Calculated properties

In12P6As3BiSb2 [P1] by DFT (r2SCAN) (remark: doubtful: it includes the strain energy of another functional's geometry) -> enthalpy of mixing ΔH_mix from the Cm end members In4P2AsSb and In4P2AsBi 0.349 meV/atom